## Al2As5BGaIn (Cm), +3% biaxial strain in the (001) plane, other dimensions held
GLLB-SC results
computed band gap: 0.97 eV

## Mo2SSe2Te (R3m)
LC-ωPBE results
computed band gap: 4.21 eV

## hexagonal BN, at 4 GPa
DD-RSH-CAM results
computed band gap: 6.43 eV
experiment: BN (hexagonal, P63/mmc) at ambient pressure: band gap = 6.4 eV (approximate)

## CSnTi3 (Pm-3m)
rSCAN results
computed band gap: 0.00 eV

## O3Ti (Cmcm)
HSE06+D3(BJ) results
computed band gap: 3.87 eV

## InSSc2 (C2/m)
DFT-LDA results
computed band gap: 0.00 eV

## CaPdAl6 (P4/mmm), -2.4% biaxial strain in the (001) plane
LAK results
computed band gap: 0.00 eV

## Ag2Bi2K2NaRb (Pm)
r2SCAN+D3(BJ)-ATM results
computed band gap: 1.01 eV

## Ga2O3 (Pbcn), -1% biaxial strain in the (100) plane
DD-r2SCANH results
computed band gap: 5.50 eV
experiment: unstrained Ga2O3 (monoclinic, C2/m): band gap = 4.9 eV

## Cd2Mg3S2Te3 (R3m)
GGA-PBEsol results
computed band gap: 0.63 eV

## Pt2Si2TiZr (P-4m2)
HSE results
computed band gap: 1.64 eV

## CrMgO4 (Cmcm)
DFT-LDA results
computed band gap: 2.37 eV

## Zr3CuPd2Al3 (P-62m)
r2SCAN-L results
computed band gap: 0.00 eV

## KSe2Y (P-3m1)
WC results
computed band gap: 1.91 eV

## CsScSeTe (R3m)
r²SCAN results
computed band gap: 1.19 eV

## Br2Cs (C2/m)
HSE results
computed band gap: 2.77 eV